Calculated properties

Si(111):H, reaction SnCl4(g) + H* → SnCl3* + HCl(g) (exchange with a surface group; the two bonds swap partners) at a surface Si atom, 1.15 nm² cell
functional: transition-state theory on HSE06-D3(BJ)//r²SCAN+rVV10 with a ωB97M-V cluster correction
remark: not checked against measurements; other bonds change too
base-10 log of the elementary-step rate constant, in s⁻¹, from the adsorbed initial state at 800 °C: 3.6
base-10 log of the elementary-step rate constant, in s⁻¹, from the adsorbed initial state at 1000 °C: 5.0